First-principles data

ZnCd$_{3}$Te$_{4}$ [P-43m, No. 215], point defect Al$_\text{Zn}$, growth conditions most conducive to defect formation by r2SCAN+rVV10 with HSE06 band edges → formation energy with Fermi level in mid gap -0.10 eV
Ba2YInTe5 [Cmc21], (100) surface, ending in Ba2YInTe5 over Ba2YInTe5, from the bulk band edges by r2SCAN+rVV10 → ionization energy 4.82 eV
Pd$_{2}$Ba$_{3}$Sb$_{4}$ [C2/m, No. 12], (0 0 1)-oriented surface, outermost layer Sb, subsurface Ba by r2SCAN+rVV10 → work function 3.84 eV
Ti$_{5}$Ge$_{3}$ [P6$_{3}$/mcm, No. 193], single copper impurity atom by DFT (r2SCAN) (remark: it replaces Ge; with a chemical potential of -1.94 eV for the replaced atom) → heat of solution from its element 0.07 eV
CaP2O6 [Cc], Mg on Ca's site, site 4a at -0.0 0.43 0.51 by r2SCAN with HSE06 band edges → transition level above valence band (+1/0) 1.38 eV, transition level below conduction band (+1/0) 6.32 eV, transition level above valence band (0/-2) 6.18 eV, transition level below conduction band (0/-2) 1.52 eV
Zr2NiP [P21/m], neutral P vacancy, P-rich by DFT (r2SCAN) → defect formation energy 4.84 eV
Ga$_{2}$CuS$_{4}$ [P-42m, No. 111], (1 1 1)-oriented surface, outermost layer S, subsurface 3 S by DFT (r2SCAN) → work function 6.04 eV
Ga$_{2}$Si$_{2}$O$_{7}$ [P2$_{1}$/c, No. 14], (1 0 0)-oriented surface, outermost layer O, subsurface Ga, O and Si, from the bulk band edges by DFT (r2SCAN) → ionization energy 9.03 eV
HfO$_{2}$ (hafnium dioxide) [Pca2$_{1}$, No. 29], Ti$_\text{Hf}$–Sr$_\text{Hf}$ center by DFT (r2SCAN) → binding energy (positive if they attract) (Sr_Hf(-2) + Ti_Hf(0) → Sr_Hf–Ti_Hf(-2)) 0.27 eV, binding energy (positive if they attract) (Sr_Hf(-2) + Ti_Hf(-1) → Sr_Hf–Ti_Hf(-3)) -0.14 eV, binding energy (positive if they attract) (Sr_Hf(-2) + Ti_Hf(-2) → Sr_Hf–Ti_Hf(-4)) -0.60 eV
HfSiO$_{4}$ (hafnium orthosilicate) [I4$_{1}$/amd, No. 141], Y$_\text{Hf}$–F$_\text{O}$ center by hybrid DFT (HSE06) (remark: shallow levels aren't counted) → highest stable charge 1 e
TiGe$_{2}$O$_{6}$ [C2/c, No. 15], point defect V$_\text{O}$, Wyckoff site 8f, x = 0.13, y = 0.52, z = 0.44 by r2SCAN with HSE06 band edges → zero phonon line (hole capture at charge -1) 4.53 eV, relaxation energy (hole capture at charge -1) 0.63 eV, mean phonon energy (hole capture at charge -1) 67 meV, classical barrier to nonradiative capture (hole capture at charge -1) 6.07 eV, emission peak if radiative (hole capture at charge -1) 3.91 eV, emission width at 300 K (hole capture at charge -1) 0.52 eV
GdCu2O4 [C2/c], (111) surface, ending in Cu over O, from the bulk band edges by DFT (r2SCAN) → ionization energy 4.75 eV
AlCo$_{4}$Fe$_{3}$ [P4/mmm, No. 123], neutral point defect V$_\text{Co}$, Co-rich limit by DFT (r2SCAN) → defect formation energy 1.99 eV
InMg$_{2}$Sr$_{3}$ [P-3m1, No. 164], (10-10)-oriented surface, outermost layer Sr$_{2}$MgIn, subsurface Sr$_{2}$Mg$_{2}$ by DFT (r2SCAN) → work function 2.87 eV
B1 lead sulphide, point defect W$_\text{i}$ by r2SCAN+rVV10 with HSE06 band edges (remark: further charges may be stable) → unpaired electrons (charge +6) 0.00, unpaired electrons (charge +5) 1, unpaired electrons (charge +4) 2
Ni$_{2}$YSi [Pnma, No. 62], single gallium impurity atom by DFT (r2SCAN) (remark: it replaces Si) → heat of solution at saturation 0.07 eV, change of volume 3.2 Å³ per solute atom
Y2CoMnO6 [P21/c], (10-1) surface, ending in O over O and O by r2SCAN+U → filled surface states above valence top 0.11 eV, empty surface states below conduction bottom 0.67 eV, tensile surface stress averaged over directions 1.6 N/m
SrBiO2Br [Cmcm], Li on Sr's site, in the growth that favours it most by r2SCAN with HSE06 band edges (remark: further charges may be stable) → formation energy with Fermi level at valence band top (charge +1) 1.56 eV, formation energy with Fermi level at valence band top (charge -1) 1.97 eV
SrSiO$_{3}$ (strontium metasilicate) [P-1, No. 2], point defect N$_\text{O}$, 2i site, fractional coordinates 0.44, 0.69, 0.86, growth regime where this defect forms most readily by r2SCAN with HSE06 band edges → formation energy with Fermi level in mid gap 1.45 eV
Ru$_{7}$Ba$_{2}$O$_{18}$ [P-1, No. 2] by DFT (r2SCAN) → net moment 0.00 μB/atom
Nb$_{3}$Si$_{2}$ [P4/mbm, No. 127], (1 1 0)-oriented surface, outermost layer half a layer of Nb$_{2}$Si$_{2}$, subsurface Si by DFT (r2SCAN) → surface energy 2.53 J/m2
Al$_{2}$Nb$_{3}$C [P4$_{1}$32, No. 213], single silicon impurity atom by DFT (r2SCAN) (remark: it replaces Al) → heat of solution at saturation 0.92 eV, change of volume -3.1 Å³ per solute atom
cassiterite (stannic oxide), Sb$_\text{Sn}$–Al$_\text{Sn}$ center by hybrid DFT (HSE06) → transition level above valence band (+1/0) 0.45 eV, transition level below conduction band (+1/0) 2.40 eV
Fe$_{4}$YGe$_{2}$ [P4$_{2}$/mnm, No. 136], neutral point defect V$_\text{Ge}$, Ge-rich limit by DFT (r2SCAN) → unrelaxed formation energy 2.69 eV, change of net moment 1.3 μB